Calculations on the Si_{B}-B_{N} associate in hexagonal boron nitride (at the measured lattice, charge 0, spin 1/2, about Cs symmetry, nucleus: N with 2 B at 1.43 to 1.45 Å and 1 Si at 1.66 Å, 3.01 Å from the atom with the most spin, mean of 2 alike) with PBEsol on HSE06 geometries yield an a_iso(¹⁴N) of 0.02 MHz, a dipolar hyperfine coupling T of ¹⁴N (A∥ = A_iso + 2T) of 0.74 MHz, a C_Q(¹⁴N) of -0.86 MHz and a local spin population from Voronoi analysis of 0.011 electrons.